Computed values

Formula & Symmetry & System & Functional & Theoretical band gap E$_{g}$ [eV] \\
\hline
Nb$_{2}$Pd & I4/mcm, No. 140 & at the lattice parameters of Nb$_{2}$Ni & HSE06 & 0.00 \\